Simulation summary

Compound, Space group, System, Functional, Remark, Result
δ-TiH2, Fm-3m, "Bi substituting for Ti, 1 in 8", PBE, "doubtful: the average over energy may be far from the value at the Fermi level itself, and can even change the other way", "near-Fermi-level density of states (DOS, window half-width ≈ 0.4 eV) 0.494 states/eV per atom"
Bi2GaSbTe6, Cm, -, MACE-MPA-0 (machine-learned potential), -, formation enthalpy -0.05 eV per atom